First-principles data

Al2GaPAs2 (Imm2) (on the lattice of InAl2PAs2) was studied in LDA, where its calculated direct band gap equals 1.277 eV.
B2NP (P-6m2) (at 3 GPa) was studied in PBE+D3(BJ), where its lowest ω_opt(Γ) (< 0 if imaginary) equals -277.4 cm^-1.
Within GGA-PBEsol, In2GaAl3P6 (Cm) (-2% uniaxial strain along [010]) is found to have a strain energy of 3.157 meV/atom and an axial stress under uniaxial loading (tensile positive) of -2.296 GPa.
Within GGA-PBEsol, Sr2TiVO6 (P4/mmm) is found to have an enthalpy of formation of -3.07 eV atom⁻¹.
ScB5P6 (Amm2) was studied in PBE+D3(BJ), where its cell volume per atom equals 15.5 A^3/atom.
Within GGA-PBE, ScIn3O6 (scandium indium oxide) (R3) (remark: doubtful: it includes the strain energy of another functional's geometry) is found to have an enthalpy of formation of -1.98 eV atom⁻¹.
Within r²SCAN, the V-Mn-Sn compound V3Mn3Sn2 (Pm) (at 7.5 GPa) (remark: doubtful) is found to have a net spin moment of 0.72 μB per atom.
Within PET-OMat-S (machine-learned potential), IrCo3Si4 (R3) (remark: without LO-TO splitting) is found to have a maximum zone-center phonon frequency (no LO-TO splitting) of 430 cm^-1.